GFN1-xTB (tight binding) predicts that NbMoSe4 (space group Pmma) has an average volume per atom of 18.9 Å³/atom.
vdW-DF-cx predicts that Cu2Al3 (space group P-3m1) has an average volume per atom of 14.9 Å³/atom.
r²SCAN predicts that Pb5SnS3Te3 (space group P3m1) (-2.4% uniaxial strain along [0001]) has an average volume per atom of 29.9 Å³/atom.
GGA-PBEsol predicts that SbAlPAs (space group Cm) has an average volume per atom of 23.5 Å³/atom.